Computed values

Task: estimate the r²SCAN (Freysoldt) result for threefold-coordinated oxygen vacancy in a 3 nm HfO2 film on 3.5 nm of SiO2.
Answer: Eb 0.000 eV, memory window ΔVth 4.34 V, common logarithm of the retention lifetime in seconds 7.08 and log10 erase time (s) -0.696